DFT results

Calculations on a surface Co atom (bonded to 9 Co, and to O of the adsorbate; 0.1 Å above the adsorbate-free surface's top heavy atom; one of 9 alike) beside reacted O3 (split into 3 × O (on Co)) on clean Co(0001) surface (adsorbed at a surface density of 1.19 × 10¹⁴ per cm²) with RPBE ΔSCF on r2SCAN+rVV10 geometries (remark: its calibration, in a metal, may not carry over; other products may be lower; about the mean of a spin-split line) yield a core-level Co 2p3/2 binding energy (from the Fermi level, calibrated to one measured line) of 778.33 eV.
Calculations on a surface Co atom (bonded to 7 Si, and to Cl of the adsorbate; 0.5 Å below the adsorbate-free surface's top heavy atom) beside reacted HfCl4 (split into Cl3Hf (on Co and Si) and Cl (on Co and Si)) on clean CoSi2(111) surface with Si–Co–Si trilayer termination (adsorbed at a surface density of 0.91 × 10¹⁴ per cm²) with r2SCAN ΔSCF on r2SCAN+rVV10 geometries (remark: its lab check passed, but had no case like this; its calibration, in a metal, may not carry over; other products may be lower) yield a core-level Co 2p3/2 binding energy (from the Fermi level, calibrated to one measured line) of 778.27 eV.